First-principles data

We ran r²SCAN on HSE06 geometries on the Si_B–Vac_N center in h-BN (space group P63/mmc) (at the measured lattice, charge -1, spin 1/2, about C2 symmetry, nucleus: B with 3 N at 1.45 to 1.48 Å, 3.58 Å from the atom with the most spin) and found that its boron-11 quadrupole coupling constant (QCC) is 3.59 MHz and its spin density integrated over the atom's Voronoi cell is 0.016 electrons.